gaseous Zr(tBu)(OMe)3, name: (tert-butyl)trimethoxozirconium by ωB97M-V//ωB97X-D3(BJ) → C 2p character of the vertically ionized orbital 55 %, H 1s character of the vertically ionized orbital 17 %, Zr 4d character of the vertically ionized orbital 16 %, root-mean-square (RMS) radius of the orbital from which the electron is removed in vertical ionization 1.8 Å